{"compound": "tetragonal RhCo3Ni4Al8", "space_group": "#123", "method": "PBE", "density of states within about 0.4 eV of the Fermi energy [states/eV per atom]": 0.506}
{"compound": "B1 lead monoselenide", "method": "PBEsol", "crystal density [g/cm³]": 8.374, "mean nearest-neighbour distance [Å]": 3.050, "length of lattice vector a [Å]": 6.100, "average nearest-neighbor distance at the 6-coordinate Pb site [Å]": 3.050, "lab value": "density 8.1 g/cm³ (clausthalite, cubic, single crystal), a = 6.124 Å (halite, 298 K)"}
{"compound": "Ti2AlC MAX phase", "space_group": "#194", "method": "PBEsol", "atomic volume [Å³/atom]": 13.7}
{"compound": "triclinic Cd3SSeTe", "space_group": "#1", "system": "Cm site ordering, fraction of unlike pairs = 71%", "method": "r2SCAN+rVV10", "calculated electronic band gap [eV]": 0.94}